## half-Heusler GeNiTi, (110) facet, 9.9 Å thick film
r²SCAN results
surface energy: 2.4 J/m²

## Ta7Cr6 (R-3m)
MACE-MPA-0 (machine-learned potential) results
average volume per atom: 15 Å^3/atom

## BrCl<sub>3</sub>Ta (Immm, #71)
DD-r²SCANH results
computed maximum bandgap in the neighbourhood of the Fermi energy: 3.057 eV
computed highest occupied to lowest unoccupied eigenvalue gap: 3.057 eV

## CdCsInP<sub>2</sub> (C2/m, #12), (100) facet, 13.7 Å thick film
HSE06 results
surface energy: 0.2 J/m²

## BHf<sub>4</sub>In<sub>2</sub>N (P-3m1, #164)
r²SCAN results
computed band gap E<sub>g</sub>: 0.0 eV

## iridium(III) sulfide (Ir<sub>2</sub>S<sub>3</sub>) (Pbcn, #60), Pt at the Ir position (Pt<sub>Ir</sub>), 1 out of 16
r²SCAN results
energy of substitution: 1.0 eV

## Cd<sub>3</sub>Se<sub>2</sub>Te<sub>2</sub>Zn (Amm2, #38), neutral antisite Te on the Zn sublattice (Te<sub>Zn</sub>), 32-atom cell, chemical potentials of the pure elements
HSE06 results
remark: doubtful: it includes the strain energy of another functional's geometry
E<sub>f</sub>: 3.0 eV

## Ca4NiO6 (R-3c), Co substituting for Ni, 1 in 4
LDA+U results
net spin magnetic moment per cell: 1 μB
largest on-site spin moment: 0.760 μB